At the r²SCAN level, cubic Sr2ScRuO6 (space group Fm-3m) (remark: not the ground state) shows a volume of 12.7 Å³/atom.